formula; case; method; remark; result
hydroxylated m-HfO₂(-111) (2.3 terminal OH/nm², 2.3 bridging OH/nm²); reaction O-H* + Ru(tmm)(CO)3 → O-Ru(CO)3(tmm·H)* (Ru(tmm)(CO)3 = tricarbonyl(trimethylenemethane)ruthenium), simulation cell cross-section 1.31 nm²; r²SCAN+rVV10; "this method missed its lab check on barriers; a lower path may exist; the reference surface relaxed to a lower form; the surface rearranged as it relaxed"; transition-state energy (relative to the separated reactants) 0.35 eV
bare TiN(100) surface; "reaction RuCpEt(CO)2 → Ru(C5H5)(CO)2* + Et* (RuCpEt(CO)2 = dicarbonyl(cyclopentadienyl)(ethyl)ruthenium) at a full inhibitor layer of aniline (bound by aniline → C6H6N* + ½ H2; 4.5 per nm²), less one molecule per cell,, simulation cell cross-section 1.78 nm²"; optB88-vdW//r²SCAN+rVV10; not checked against measurements; "transition-state energy (relative to the separated reactants) 0.37 eV; activation barrier (from the adsorbed state) 1.37 eV; shift of the transition-state energy by the inhibitor (inhibited less uninhibited surface, each at its best site) 0.66 eV; reaction energy (from the separated reactants to the adsorbed products) -0.01 eV"
bare Ru(0001) slab; "reaction Ru(EtCp)2 → C14H17Ru* + H* (by C-H scission; Ru(EtCp)2 = bis(ethylcyclopentadienyl)ruthenium) at a full inhibitor layer of (3-aminopropyl)triethoxysilane (bound by APTES → SiC9H22NO3* + ½ H2; 1.3 per nm²), simulation cell cross-section 1.57 nm²"; optB88-vdW//r²SCAN+rVV10; "not checked against measurements; the inhibitors move aside, over an unknown barrier"; "transition-state energy (relative to the separated reactants) -0.14 eV; activation barrier (from the adsorbed state) 1.03 eV; shift of the transition-state energy by the inhibitor (inhibited less uninhibited surface, each at its best site) 1.53 eV; reaction energy (from the separated reactants to the adsorbed products) -1.06 eV"
bare Cu(111) slab; reaction Mo(PhEt)2 → Mo(PhEt)* + PhEt* (Mo(PhEt)2 = bis(ethylbenzene)molybdenum), simulation cell cross-section 1.48 nm²; rev-vdW-DF2//r²SCAN+rVV10; "r2SCAN+rVV10 missed its lab check on barriers; a structure isn't fully relaxed; the path was followed in a higher electronic state; the saddle covers only part of the step"; transition-state energy (relative to the separated reactants) 0.22 eV